Simulation summary

Calculations on gaseous BMe3(PMe3)⁺ (doublet, cation of: trimethyl(trimethylphosphine)boron) with ωB97X-D3(BJ) yield a largest C-B-P angle of 114 degrees.